Sn3Ge3Se2S2Te2 in Cm | r2SCAN meta-GGA | compression modulus: 30 GPa